Computed values

DFT (r2SCAN) predicts that LaCoH6 (R-3m) ((0001)-plane biaxial strain: -1.5%) has a lowest zone-center optical phonon frequency (negative if imaginary) of 107.0 cm-1, a ⟨ε∞⟩ of 6.537, a zero-frequency electronic refractive index (directional average) of 2.557 and a birefringence Δn (ne − no) of 0.052.
mBEEF gives In2AlBP4 (Amm2) a formation energy from the elements of -0.20 eV atom⁻¹.